Computed values

formula	space group	case	lab value	theory	result
MnPtNi₄	Cmmm, orthorhombic	uniaxial [100] strain of -1.5%	-	r2SCAN	lattice constant a 3.585 Å; lattice constant b 10.81 Å; lattice constant c 3.672 Å; density 11.31 g/cm³; mean distance to the nearest neighbour 2.482 Å; shortest distance from Pt to its first shell of neighbours 2.566 Å
Mg₃VO₄	P2/c, monoclinic	-3.6% (100) biaxial strain	-	HSE06	lattice constant a 5.260 Å; lattice constant b 5.769 Å; lattice constant c 4.966 Å; density 4.362 g/cm³; mean distance to the nearest neighbour 2.051 Å; shortest distance from Mg to its first shell of neighbours 2.030 Å
BiSbSTe₂	Cm, monoclinic	-	-	r2SCAN+D3(BJ)	lattice constant a 20.28 Å; lattice constant b 4.201 Å; lattice constant c 7.300 Å; density 6.651 g/cm³; mean distance to the nearest neighbour 2.892 Å; β of the conventional cell 97.03 °
Ga2Te3	I41md	+1.5% biaxial strain in the (001) plane	unstrained Ga2Te3 (cubic, F-43m): density = 5.57 g/cm³ (298 K)	r2SCAN	lattice constant a 7.863 Å; lattice constant c 11.83 Å; density 4.742 g/cm³; mean distance to the nearest neighbour 2.612 Å; shortest distance from Te to its first shell of neighbours 2.597 Å; longest distance from Te to its first shell of neighbours 2.696 Å
In₂GaN₃	P3̄m1, trigonal	+1% (0001) biaxial strain	-	PBEsol	lattice constant a 3.221 Å; lattice constant c 7.803 Å; density 8.085 g/cm³; mean distance to the nearest neighbour 2.246 Å; shortest distance from N to its first shell of neighbours 2.190 Å; longest distance from N to its first shell of neighbours 2.320 Å
Ba₄SeTe₃	Pmmm, orthorhombic	-1.6% (001) biaxial strain	-	r2SCAN	lattice constant a 4.834 Å; lattice constant b 6.864 Å; lattice constant c 9.976 Å; density 5.073 g/cm³; mean distance to the nearest neighbour 3.413 Å; shortest distance from Te to its first shell of neighbours 3.432 Å
Ga2Al4PNAs4	Cm	-	-	HSE06	lattice constant a 6.634 Å; lattice constant b 11.53 Å; lattice constant c 6.629 Å; density 4.101 g/cm³; mean distance to the nearest neighbour 2.207 Å; β of the conventional cell 109.0 °
K₂CdSiTe₄	I4̄2m, tetragonal	-	-	r2SCAN	lattice constant a 8.632 Å; lattice constant c 7.234 Å; density 4.493 g/cm³; mean distance to the nearest neighbour 2.847 Å; shortest distance from Cd to its first shell of neighbours 2.872 Å; longest distance from Cd to its first shell of neighbours 2.872 Å
Mg₂C	Fm3̄m, cubic	-	density = 2.503 g/cm³ (cubic)	r2SCAN	lattice constant a 5.422 Å; density 2.526 g/cm³; mean distance to the nearest neighbour 2.348 Å; shortest distance from Mg to its first shell of neighbours 2.348 Å; longest distance from Mg to its first shell of neighbours 2.348 Å
CsRb2Au3Bi2	R-3m	-	-	r2SCAN	lattice constant a 6.630 Å; lattice constant c 22.39 Å; density 7.674 g/cm³; mean distance to the nearest neighbour 3.122 Å
LaCO	C2/m, monoclinic	-	-	HSE06	lattice constant a 7.055 Å; lattice constant b 3.992 Å; lattice constant c 7.341 Å; density 5.387 g/cm³; mean distance to the nearest neighbour 2.010 Å; β of the conventional cell 95.37 °
HfTaPt10	C2/m	-3% biaxial strain in the (001) plane	-	r2SCAN	lattice constant a 7.659 Å; lattice constant b 7.800 Å; lattice constant c 6.455 Å; density 20.83 g/cm³; mean distance to the nearest neighbour 2.721 Å; shortest distance from Pt to its first shell of neighbours 2.716 Å
TiNiCuIn	F-43m	-	-	r2SCAN	lattice constant a 6.126 Å; density 8.231 g/cm³; mean distance to the nearest neighbour 2.653 Å
BaSr₃Ni₄Si₄	I4mm, tetragonal	-	-	r2SCAN	lattice constant a 5.691 Å; lattice constant c 18.13 Å; density 4.226 g/cm³; mean distance to the nearest neighbour 2.598 Å; shortest distance from Ni to its first shell of neighbours 2.269 Å; longest distance from Ni to its first shell of neighbours 2.285 Å
BeSe	P4₂/mnm, tetragonal	uniaxial [001] strain of +1%	unstrained BeSe (sphalerite, F-43m): density = 4.315 g/cm³	r2SCAN	lattice constant a 6.257 Å; lattice constant c 3.706 Å; density 4.027 g/cm³; mean distance to the nearest neighbour 2.225 Å; shortest distance from Se to its first shell of neighbours 2.225 Å; longest distance from Se to its first shell of neighbours 2.263 Å
Ga2Al5As2Sb5	R3m	-	-	HSE06	lattice constant a 4.259 Å; lattice constant c 73.13 Å; density 4.479 g/cm³; mean distance to the nearest neighbour 2.576 Å; shortest distance from Ga to its first shell of neighbours 2.473 Å; longest distance from Ga to its first shell of neighbours 2.649 Å
In₆NP₄As	R3, rhombohedral	-1% (0001) biaxial strain	-	r2SCAN	lattice constant a 6.996 Å; lattice constant c 20.16 Å; density 5.258 g/cm³; mean distance to the nearest neighbour 2.392 Å; shortest distance from P to its first shell of neighbours 2.500 Å; longest distance from P to its first shell of neighbours 2.571 Å
HfRu2B2	I4/mmm	at 8 GPa	-	r2SCAN	lattice constant a 3.694 Å; lattice constant c 8.553 Å; density 11.44 g/cm³; mean distance to the nearest neighbour 2.173 Å; shortest distance from Hf to its first shell of neighbours 2.768 Å; longest distance from Hf to its first shell of neighbours 2.826 Å
KIBr₂	R3̄m, rhombohedral	-	-	r2SCAN	lattice constant a 5.231 Å; lattice constant c 24.65 Å; density 2.778 g/cm³; mean distance to the nearest neighbour 2.875 Å
WMoS₄	Cm, monoclinic	-	-	r2SCAN+D3(BJ)	lattice constant a 12.47 Å; lattice constant b 3.171 Å; lattice constant c 5.493 Å; density 6.305 g/cm³; mean distance to the nearest neighbour 2.399 Å; mean distance from S to its 3 nearest neighbours 2.402 Å
InGaSTe₂	Cc, monoclinic	-0.5% (001) biaxial strain	-	r2SCAN	lattice constant a 12.55 Å; lattice constant b 7.190 Å; lattice constant c 8.169 Å; density 4.946 g/cm³; mean distance to the nearest neighbour 2.434 Å; shortest distance from Te to its first shell of neighbours 2.647 Å
NaBaAgSnS₄	I4̄, tetragonal	at 1 gigapascals	-	r2SCAN	lattice constant a 7.084 Å; lattice constant c 8.040 Å; density 4.240 g/cm³; mean distance to the nearest neighbour 2.572 Å; shortest distance from Ba to its first shell of neighbours 3.312 Å; longest distance from Ba to its first shell of neighbours 3.332 Å
InGa₃P₃As	Cm, monoclinic	-	-	r2SCAN	lattice constant a 13.14 Å; lattice constant b 3.966 Å; lattice constant c 6.901 Å; density 4.610 g/cm³; mean distance to the nearest neighbour 2.391 Å; β of the conventional cell 99.88 °
Mg₂ScPd₂	C2/m, monoclinic	uniaxial [001] strain of -0.8%	-	PBEsol	lattice constant a 7.818 Å; lattice constant b 4.570 Å; lattice constant c 5.440 Å; density 5.901 g/cm³; mean distance to the nearest neighbour 2.733 Å; shortest distance from Mg to its first shell of neighbours 2.718 Å
CuIn₄AlSe₈	P4̄2m, tetragonal	-	-	r2SCAN	lattice constant a 5.834 Å; lattice constant c 11.31 Å; density 5.094 g/cm³; mean distance to the nearest neighbour 2.461 Å
monoclinic Cu₂SiS₃	-	+3% (001) biaxial strain	Cu2SiS3 (low-temperature form, Cc): a = 5.29, c = 10.156 Å (298 K, on the paper's own axes); unstrained Cu2SiS3 (low-temperature, Cc): density = 3.63 g/cm³	r2SCAN	lattice constant a 6.497 Å; lattice constant b 11.44 Å; lattice constant c 6.202 Å; density 3.835 g/cm³; mean distance to the nearest neighbour 2.196 Å; shortest distance from Si to its first shell of neighbours 2.116 Å
In₄GaP₄Sb	R3m, rhombohedral	-	-	r2SCAN	lattice constant a 4.200 Å; lattice constant c 51.80 Å; density 4.876 g/cm³; mean distance to the nearest neighbour 2.529 Å
Cu4Si	I4/m	+1.5% uniaxial strain along [001]	unstrained Cu4Si (phase not stated): density = 7.53 g/cm³	r2SCAN	lattice constant a 5.586 Å; lattice constant c 3.722 Å; density 8.070 g/cm³; mean distance to the nearest neighbour 2.451 Å; shortest distance from Cu to its first shell of neighbours 2.451 Å; longest distance from Cu to its first shell of neighbours 2.582 Å
BiNbO₄	Cmc2₁, orthorhombic	+1% (001) biaxial strain	unstrained BiNbO4 (phase not stated): density = 7.297 g/cm³ (from XRD lattice parameters)	r2SCAN	lattice constant a 3.954 Å; lattice constant b 15.25 Å; lattice constant c 5.603 Å; density 7.191 g/cm³; mean distance to the nearest neighbour 2.018 Å; shortest distance from Bi to its first shell of neighbours 2.256 Å
SnGeSi	P3m1, trigonal	-1% (0001) biaxial strain	-	r2SCAN	lattice constant a 4.132 Å; lattice constant c 10.27 Å; density 4.798 g/cm³; mean distance to the nearest neighbour 2.484 Å; shortest distance from Si to its first shell of neighbours 2.346 Å; longest distance from Si to its first shell of neighbours 2.559 Å
Mg₂HfTiO₆	R3, rhombohedral	uniaxial [0001] strain of -1.5%	-	r2SCAN	lattice constant a 5.184 Å; lattice constant c 13.75 Å; density 5.776 g/cm³; mean distance to the nearest neighbour 1.964 Å; shortest distance from Hf to its first shell of neighbours 1.998 Å; longest distance from Hf to its first shell of neighbours 2.184 Å
TiSi₃C₄	Amm2, orthorhombic	uniaxial [010] strain of +1.5%	-	r2SCAN	lattice constant a 3.132 Å; lattice constant b 6.410 Å; lattice constant c 8.852 Å; density 3.366 g/cm³; mean distance to the nearest neighbour 1.909 Å; shortest distance from Si to its first shell of neighbours 1.889 Å